We ran DFT-PBEsol on Hf2InC MAX phase (space group P63/mmc) and found that its volume per atom is 17.2 A^3/atom.
When CuBC4N4 (space group P-43m) is calculated with SevenNet-l3i5 (machine-learned potential), the volume per atom is 16.0 A^3/atom.
We ran DFT-r2SCAN on Mn2V2Cr3Ru (space group Pmmm) (remark: doubtful) and found that its volume per atom is 13.3 A^3/atom.
When HfZr3Ti4Mn4Ru4 (space group P-43m) is calculated with DFT-PBEsol, the volume per atom is 14.8 A^3/atom.
When LiAuH2 (space group R-3m) is calculated with DFT-r2SCAN, the volume per atom is 10.7 A^3/atom.
We ran DFT-r2SCAN on CaCoC (space group P4/nmm) and found that its volume per atom is 15.4 A^3/atom.
We ran PET-OMat-S (machine-learned potential) on HfNbCoSi2 (space group C2/m) and found that its volume per atom is 14.9 A^3/atom.
We ran SevenNet-0 (machine-learned potential) on AlInGa10P8As4 (space group Cm) and found that its volume per atom is 22.1 A^3/atom.
When Ta5WPt2 (space group P-4m2) is calculated with DFT-r2SCAN, the volume per atom is 17.0 A^3/atom.
When CsRb7As2I2 (space group Pm) is calculated with DFT-PBEsol, the volume per atom is 51.1 A^3/atom.
We ran DFT-r2SCAN on Mg2LaPt2 (space group I4/mmm) and found that its volume per atom is 21.1 A^3/atom.
When InAl2GaBP5 (space group Cm) is calculated with DFT-PBEsol, the volume per atom is 19.6 A^3/atom.